Se at the bcc Mo Σ5 (210)[001] symmetric tilt GB, solute coverage of one atom per 0.89 nm² by RPBE (remark: only its sign in r2SCAN was checked against measurements) => Rice-Wang change in cleavage work per impurity atom (negative when embrittling), impurity at its minimum-energy site on either cleaved surface -2.82 eV